DFT results

compound  symmetry  theory  result
RbPbVO4 (rubidium lead vanadium oxide)  #11  HSE06  theoretical direct band gap 4.90 eV; theoretical band gap with SOC 4.54 eV; theoretical lowest direct energy gap with spin–orbit effects 4.65 eV
AlCuCOCl4  #2  HSE06  theoretical direct band gap 5.51 eV; theoretical band gap with SOC 5.49 eV